Simulation summary

ScAlO₃ perovskite; r²SCAN; median optical transition energy 8.999 eV
Xe [Im3̄m], P = 0.5 GPa; rVV10; median optical transition energy 9.438 eV